Computed values

Task: estimate the DFT (r2SCAN) result for BiScF6 (R-3).
Answer: max. phonon frequency 606 cm⁻¹, highest longitudinal-optic mode frequency at the Brillouin zone centre 591 cm⁻¹, average phonon wavenumber 227 cm⁻¹, ΘD from the first moment of the phonon DOS 435 K, maximum phonon gap 71 cm⁻¹ and zero-point vibrational energy (ZPVE) 42.2 meV per atom

Q: What does r²SCAN+rVV10 give for Na2ZnSn2S6 (Fdd2)?
A: The max. phonon frequency is 396 cm⁻¹, the highest longitudinal-optic mode frequency at the Brillouin zone centre is 396 cm⁻¹, the average phonon wavenumber is 191 cm⁻¹, the ΘD from the first moment of the phonon DOS is 367 K, the maximum phonon gap is 46 cm⁻¹ and the zero-point vibrational energy (ZPVE) is 35.6 meV per atom.

Task: estimate the r²SCAN+rVV10 result for BiSe2 (C2/m).
Answer: max. phonon frequency 268 cm⁻¹, average phonon wavenumber 111 cm⁻¹, ΘD from the first moment of the phonon DOS 213 K, maximum phonon gap 61 cm⁻¹, zero-point vibrational energy (ZPVE) 20.6 meV per atom and specific isochoric heat capacity cv at T = 298 K 0.198 J g⁻¹ K⁻¹

Q: What does r²SCAN+U give for Li2Mn(SO4)2 (P21/c)?
A: The max. phonon frequency is 1233 cm⁻¹, the average phonon wavenumber is 491 cm⁻¹, the ΘD from the first moment of the phonon DOS is 943 K, the maximum phonon gap is 342 cm⁻¹, the zero-point vibrational energy (ZPVE) is 91.4 meV per atom and the specific isochoric heat capacity cv at T = 298 K is 0.813 J g⁻¹ K⁻¹.

Task: estimate the DFT (r2SCAN) result for Ti2Pt2GaSb (I-42d).
Answer: max. phonon frequency 292 cm⁻¹, highest longitudinal-optic mode frequency at the Brillouin zone centre 291 cm⁻¹, average phonon wavenumber 176 cm⁻¹, ΘD from the first moment of the phonon DOS 337 K, maximum phonon gap 22 cm⁻¹ and zero-point vibrational energy (ZPVE) 32.7 meV per atom

Task: estimate the r²SCAN+rVV10 result for spinel MgSc2Te4.
Answer: max. phonon frequency 276 cm⁻¹, highest longitudinal-optic mode frequency at the Brillouin zone centre 276 cm⁻¹, average phonon wavenumber 140 cm⁻¹, ΘD from the first moment of the phonon DOS 269 K, maximum phonon gap 17 cm⁻¹ and zero-point vibrational energy (ZPVE) 26.1 meV per atom

Task: estimate the DFT (r2SCAN) result for pavonite (AgBi3S5).
Answer: max. phonon frequency 309 cm⁻¹, highest longitudinal-optic mode frequency at the Brillouin zone centre 309 cm⁻¹, average phonon wavenumber 140 cm⁻¹, ΘD from the first moment of the phonon DOS 269 K, maximum phonon gap 0 cm⁻¹ and zero-point vibrational energy (ZPVE) 26.1 meV per atom

Task: estimate the r²SCAN+rVV10 result for LaSeCl (Pnma).
Answer: max. phonon frequency 261 cm⁻¹, highest longitudinal-optic mode frequency at the Brillouin zone centre 261 cm⁻¹, average phonon wavenumber 142 cm⁻¹, ΘD from the first moment of the phonon DOS 273 K, maximum phonon gap 0 cm⁻¹ and zero-point vibrational energy (ZPVE) 26.5 meV per atom